Simulation summary

Calculations on NbV3O8 in C222 with DFT-LDA yield a mean V–neighbor distance (6 nearest neighbors) of 1.919 angstrom.

Calculations on Nb3VO8 in C222 with DFT-LDA yield a mean V–neighbor distance (6 nearest neighbors) of 1.980 angstrom.